Simulation summary

Task: estimate the RPBE//rev-vdW-DF2 result for CHCHCHC adsorbed on Rh(111) (remark: the same calculation in rev-vdW-DF2 missed its lab check).
Answer: energy of formation from CH4(g) and H2(g) 5.26 eV

Task: estimate the HSE06 on r2SCAN+rVV10 geometries result for layered hexagonal GaN doped with 16.7 cat% Gd, held flat (clamped to the wurtzite phase's (0001) plane at +2% biaxial strain, one quasi-random Ga40Gd8N48 cell) (remark: not checked against measurements; 4f levels left out).
Answer: anion-aligned VBM shift from the wurtzite film 0.44 eV and conduction band minimum relative to that of the wurtzite film, aligned at the anions 0.13 eV

Q: What does DFT (r2SCAN) give for an In atom (with a share of the trapped electrons; neighbours O at 2.08, 2.12, 2.13 and 2.22 Å; nearest metal In at 2.88 Å; 3.37 Å from the defect) at interstitial H (charge -1; as a hydroxyl; nearest metals In at 2.5 Å, Ga at 2.5 Å, Ga at 2.6 Å, Zn at 2.6 Å and In at 3.1 Å) in low-density non-crystalline InGaZnO4 (mass density 5.53 g/cm³) (remark: not checked against measurements; a learned potential made the glass; metals trap two of the electrons, and in HSE06 such forms are almost never as stable as charge +1; includes a lasting rearrangement of the glass; without the cell's charged background, about 0.2 eV higher per unit of positive charge; with the core hole its sign may differ)?
A: The In 1s BE shift (initial state only) vs. mean In BE of the defect-free film is 0.16 eV and the initial-state In 1s core-level shift (CLS) from the same atom's binding energy in the pristine structure is 0.33 eV.

Q: What does r2SCAN+rVV10 give for the band of the O-H stretch of hydrogen-bonded OH bonded to two Al (the higher in wavenumber of 2 such; one mode per cell) at the reacting site after the step O-H* + Hf(MeCp)2Me(OMe) → O-Hf(MeCp)2(OMe)* + CH4 on OH-terminated α-Al2O3(0001) with 15.3 bridging OH nm⁻² (1.4 nm² cell) (remark: such values missed their lab check in r2SCAN+rVV10; the product may have lower forms; rough for a hydrogen-bonded group)?
A: The anharmonic frequency (Morse estimate) is 3491 1/cm.

Q: What does DFT (r2SCAN) give for the 12 O atoms (those within 4 Å of the defect) at an O vacancy (charge 0; the missing O was bonded to 1 In and 2 Zn; nearest metals In at 1.2 Å, Zn at 2.3 Å, Zn at 2.4 Å, In at 3.0 Å and Zn at 3.1 Å) in amorphous In-Ga-Zn oxide (In:Ga:Zn = 2:1:3) (remark: not checked against measurements; a learned potential made the glass; includes a lasting rearrangement of the glass)?
A: The mean O 1s binding energy shift in the initial-state approximation, relative to the same atoms without the defect is 0.06 eV.

Task: estimate the scalar-relativistic PBE0 result for an isolated system of one neutral arsenic atom and one neutral cadmium atom (lowest electronic state found, relative to the separate atoms) (remark: not checked against measurements).
Answer: interatomic potential energy U(r) at r = 2.2 Å 0.612 eV, interatomic potential energy U(r) at r = 2.4 Å -0.004 eV and interatomic potential energy U(r) at r = 2.6 Å -0.261 eV

Task: estimate the r2SCAN+rVV10 result for the reaction O-H* + Hf(OtBu)4 → O-Hf(OtBu)3* + tBuOH (Hf(OtBu)4 = tetrakis(tert-butoxo)hafnium) on amorphous TiO2 with 4.1 OH per nm² (1.46 nm² cell) (remark: not checked against measurements; one patch of a glass that a learned potential made; the path is probably at a poor site).
Answer: reaction energy from the separated reactants to the adsorbed products -2.11 eV, ΔE, separated reactants → separated products -1.33 eV, overall reaction energy, separated reactants to separated products (annealed surface) -1.45 eV and desorption energy of the gaseous by-product 0.78 eV

Task: estimate the harmonic transition-state theory on r2SCAN+rVV10//rev-vdW-DF2 result for AlHI2* → AlHI* + I* on Al/Ir-terminated IrAl(110) (remark: the same calculation in rev-vdW-DF2 missed its lab check on barriers; a bond is so stretched that an adsorbate may be little more than its pieces; the barrier may be too low, as DFT didn't follow the whole path).
Answer: 200 °C forward rate constant, log10(k/s⁻¹) 9.5, 300 °C forward rate constant, log10(k/s⁻¹) 10.0, 400 °C forward rate constant, log10(k/s⁻¹) 10.3 and log10 of the site-normalized backward rate constant in s⁻¹ at unit coverages, 300 °C 4.6

Q: What does DFT (r2SCAN) give for interstitial O2 in amorphous In-Zn-O (In:Zn = 5:1) (at a site beside a void where it rests at charge 0 as a triplet O2 molecule, with O bonded to In at 2.64 Å, and O bonded to In at 2.47 Å) (remark: a learned potential made the glass; not checked against measurements, and a related check on crystals missed; one site in one model; includes a lasting rearrangement of the glass)?
A: The effective electron–electron correlation energy U is 0.40 eV.

Task: estimate the ωB97X-D3(BJ) result for the reactant complex of the gas-phase reaction Mo(MeCp)(CO)2(NO) + Si(OH)4 → Mo(OSi(OH)3)(CO)2(NO) + MeCpH (singlet; second reactant: a molecular model of a silanol, in a model with no Si-H; surface modeled: silica; MeCpH: 1-methylcyclopentadiene).
Answer: entropy relative to the separated reactants at 298 K and 1 bar -170.8 J/(mol K) and Hirshfeld partial charge summed over the first reactant's atoms 0.05 e

Q: What does hybrid DFT (HSE06) give for oxygen vacancy near the Si4O5N2/Si(001) interface (3.4 Å into the amorphous Si4O5N2 from interface 2, at a site bonded to 2 Si) (remark: one site in one model)?
A: The total spin magnetisation in charge state +1 is 1 μB, the d_min(Si–Si) across the vacancy, q = +1 is 4.43 Å and the largest atomic Hirshfeld spin population, on Si, charge state +1 is 0.64 μB.

Task: estimate the detailed balance with unit sticking on RPBE//rev-vdW-DF2 result for HCHO on Co/Si-terminated CoSi(100) (remark: the same calculation in rev-vdW-DF2 missed its lab check on binding energies).
Answer: log₁₀ of the desorption rate coefficient in s⁻¹ at 200 °C 9.2, log₁₀ of the desorption rate coefficient in s⁻¹ at 300 °C 10.5 and log₁₀ of the desorption rate coefficient in s⁻¹ at 400 °C 11.4

Q: What does DFT-PBEsol give for substitutional H (H_Al) in the off-centre configuration in tetragonal titanium trialuminide (I4/mmm, no. 139) (the 2b Al site, D022 structure) (remark: not checked against measurements)?
A: The relative formation energy of H (most stable site = 0) under extreme Al-rich conditions, at which a native defect forms at no energy cost is 2.17 eV, the relative formation energy of H (most stable site = 0) under extreme Ti-rich conditions, at which a native defect forms at no energy cost is 1.55 eV and the formation energy relative to the most stable H site, at the midpoint of the chemical potential range is 1.86 eV.

Q: What does rev-vdW-DF2 give for the reaction MoO(CH2CHCH2)* → MoO* + CH2CHCH2* on Mo(110) precovered with 10.7 O per nm² (1.12 nm² cell) (remark: this method puts whole depositions too far uphill; the layer rearranges into a higher form than its reference, and a lower one may exist; an adsorbed state may be short-lived; the layer has a lower arrangement that the search missed)?
A: The reaction energy with each species adsorbed separately is 0.35 eV.

Q: What does r2SCAN+rVV10 give for a slab of Pca2_1 ZrO2(001) in contact on both sides with the Co face of short-circuited CoSi2(001) electrodes (8 cation planes thick, fluorite-type CoSi2 strained to fit the film, abrupt single-domain model, polarization counted from cubic fluorite, at the interface that the polarization points toward) (remark: not checked against measurements; the film reconstructed here)?
A: The surface density of contacts between the film's O and the electrode's Co is 7.5 per nm², the shortest O(film)–Co(electrode) distance is 1.89 Å, the avg. contact length, film O to electrode Co is 1.90 Å, the surface density of contacts between the film's Zr and the electrode's Co is 30.0 per nm², the shortest Zr(film)–Co(electrode) distance is 2.90 Å and the avg. contact length, film Zr to electrode Co is 3.13 Å.

Q: What does r2SCAN with HSE06 band edges give for a Sc dopant on a Ga site in wurtzite gallium mononitride (P6_3mc, no. 186) (with the pure elements as reservoirs) (remark: not checked against measurements)?
A: The formation energy with the Fermi level at midgap is -1.97 eV and the lowest-formation-energy charge state at midgap is 0.00 e.

Q: What does transition-state theory on optB88-vdW//r2SCAN+rVV10 give for isopropoxodimethylaluminium adsorbed on SiOCH, modeled as methylated amorphous SiO2 with 2.8 Si-CH3 and 1.4 OH per nm² (1.45 nm² cell, gas at 10 Pa) (remark: not checked against measurements; one patch of a glass that a learned potential made; the slab may have a lower form)?
A: The log₁₀ of the equilibrium fractional surface coverage of the undissociated molecule at 250 °C, reactions excluded is -5.8.

Q: What does PBE0-D3(BJ)//ωB97X-D3(BJ) give for the gas-phase dissociation HfOF → HfO + F (remark: not checked against measurements)?
A: The bond strength (BDE, 0 K) is 5.88 eV.

Task: estimate the B3LYP-D4/C-PCM result for the first transition state in the aqueous cleavage of the Ga-O bond of GaF2(H2O)-OGa(OH)2(H2O) (a cluster model of Ga2O3) by H2O2 (keeping its O-O bond) (3 further explicit waters, etchant at 1 mol/L, a path on which the metal first binds the new group; at this point: Ga-O forms).
Answer: length of the Ga–O bond to the leaving group 1.912 Å, imag. freq. (abs. value) 73 1/cm, forming Ga–O bond distance 2.899 Å and entering group–reaction centre–leaving group angle 73 degrees

Q: What does DFT (r2SCAN) give for V_OH defect (one H inside an O vacancy) in a-In-Ga-Zn-O with In:Ga:Zn = 3:1:2 (charge 0, with H bonded to Ga at 1.65 Å, In at 2.38 Å, and 2.71 Å from the nearest O) (remark: a learned potential made the glass)?
A: The net Bader charge of H is -0.46 e.

Q: What does ωB97M-V//ωB97X-D3(BJ) give for dissociative electron attachment to gas-phase VH yielding H⁻ and V (remark: not checked against measurements; a ground state's spin is unsure)?
A: The thermodynamic energy threshold E_thr at 0 K is 1.73 eV.

Q: What does PW6B95-D3(BJ)//ωB97X-D3(BJ) give for the product complex of the gas-phase reaction Zr(N(CH3)2)4 + SiH(NH2)3 → ZrH(N(CH3)2)3 + Si(NH2)3(N(CH3)2) (singlet; second reactant: a molecular model of a hydride on nitride; surface modeled: silicon nitride) (remark: not checked against measurements)?
A: The 298 K enthalpy referenced to the isolated reactants is -61.0 kJ mol⁻¹.

Task: estimate the transition-state theory on r2SCAN+rVV10 result for the reaction O-[C3H9Si]* + MoO2Cl2 → O-MoOCl2(O[C3H9Si])* at a full inhibitor layer of (dimethylamino)trimethylsilane (bound by SiMe3(NMe2) + H* → SiC3H9* + C2H7N; 3.4 per nm²), less one molecule per cell, on Si(100)-(2×1):OH,H (one pair per dimer, OH confined to one side of the dimer row) (1.18 nm² cell, gas at 10 Pa) (remark: not checked against measurements; with estimated vibrations).
Answer: log10 of the attempt frequency for reaction from the adsorbed state in s⁻¹ at 400 °C 13.2 and base-10 logarithm of the unimolecular rate constant from the adsorbed state in s⁻¹ at 400 °C 1.0

Q: What does DD-PBE0 on HSE06 geometries give for an Al dopant on a Si site next to a C self-interstitial in 4H-carborundum (P6_3mc, no. 186) (4H polytype, charge 0, spin 1/2, on the quasi-cubic site of Si, about Cs symmetry, nucleus: Si with 4 C at 1.80 to 1.86 Å, 1.8 Å from the atom with the most spin, mean of 2 alike) (remark: the isotropic part lacks core polarization)?
A: The isotropic HFCC of ²⁹Si is -86.3 MHz and the ²⁹Si dipolar hyperfine coupling T (A∥ = a_iso + 2T) is -11.5 MHz.